{"compound": "CrCo2", "space_group": "Cmcm", "system": "(001) surface, 7.8 Å film", "method": "DFT (r2SCAN)", "remark": "doubtful", "DOS near E_F (about ±0.2 eV) [states/eV per atom]": 0.973, "spin polarization near the Fermi level [%]": -31.13, "highest spin moment of any atom [Bohr magnetons]": 2.729}
{"compound": "(101) MgSc₄Al₅ surface", "space_group": "P4/mmm", "system": "9.3 Å film", "method": "HSEsol", "DOS near E_F (about ±0.2 eV) [states/eV per atom]": 0.535}
{"compound": "HfTi2Se", "space_group": "Cmcm", "method": "hybrid DFT (HSE06)", "DOS near E_F (about ±0.2 eV) [states/eV per atom]": 0.378}
{"compound": "NbNiCuAl", "space_group": "F4̄3m", "method": "MGGAC", "DOS near E_F (about ±0.2 eV) [states/eV per atom]": 0.526, "average Fermi velocity [10⁵ m/s]": 3.903}